Simulation summary

We ran ωB97M-V/C-PCM//B3LYP-D4 on the aqueous cleavage of the Ge-O bond of Ge(GeH3)3-OGeH3 (a cluster model of germanium's native oxide) by F⁻ (3 further explicit waters, etchant at 1 mol/L, associative path) (remark: this method missed its lab check; no saddle was found, so a constrained structure stands in for it) and found that its relative Gibbs energy of TS1 (Ge-F formation, 25 °C, separated reactants taken as zero) is 75.8 kJ mol⁻¹ and its Gibbs free energy of TS2 (Ge–O bond cleavage) relative to the separated reactants at 25 °C is 84.1 kJ mol⁻¹.